compound; symmetry; case; method; remark; result
Rb2Sn2O3; No. 166; neutral vacancy on the tin sublattice, 28-atom cell; DFT (LDA); doubtful: the moment doesn't fit the electron count, so bands are partly filled on this k-mesh; "cell spin magnetic moment 0.822 Bohr magnetons; largest local spin magnetic moment μ_spin 0.070 Bohr magnetons"
CuAuSn; -; (001) surface slab, about 13 Å thick, with Sb for the outermost Sn; DFT-PBE; -; DOS within ~0.2 eV of EF 0.406 states/eV per atom
orthorhombic chromium monoboride; -; (001)-oriented surface, 5.8 Å film; DFT (LDA); doubtful; DOS within ~0.2 eV of EF 0.945 states/eV per atom
TiTaNbC3; No. 44; (010)-oriented surface, 6.6 Å film; DFT (r2SCAN); -; vacuum work function 3.48 eV
PdNi; No. 166; (11-20)-oriented surface, 5.3 Å film; DFT-PBE; doubtful: it includes the strain energy of another functional's geometry; γ_surf 1.69 J/m2
TaMoSe4; No. 187; chlorine-on-selenium substitution (next to 3 Ta), 1 in 16; PBE+D3(BJ); -; substitutional energy -0.96 eV
HfZrTa2Nb2V2C8; No. 160; -; DFT-PBE; -; DOS within ~0.4 eV of EF 0.373 states/eV per atom
NaLiTa2O6; No. 146; -; MACE-MPA-0+D3(BJ) (machine-learned potential); -; volume per atom 11.4 Å^3/atom
MoReSe3S; -; two-dimensional crystal; DFT-PBE; -; vacuum work function 4.30 eV
Ti3CrFe4S8; No. 164; -; DFT-PBE; -; E_form -0.76 eV/atom
Cd2ZnSe3; I-4m2; (100) surface, 4.3 Å film; DFT-PBE; -; "average nearest-neighbour interatomic distance 2.505 Å; geometric slab thickness excluding atomic radii 2.597 Å; min. internuclear distance 2.397 Å"
MoS2 (molybdenum disulphide); -; two-dimensional crystal; MS2; doubtful: it includes the strain energy of another functional's geometry; E_form -0.89 eV/atom